Calculated properties

rev-vdW-DF2 gives the reaction HCHO* → CH2* + O* on Mo(110) precovered with 2.3 acac per nm² (1.75 nm² cell, acac: acetylacetonate) (remark: this method missed its lab check on clean surfaces' barriers; the layer has a lower arrangement that the search missed; any barrier to entering the layer is left out) a transition-state energy referenced to the vapour-phase reactant of -1.50 eV.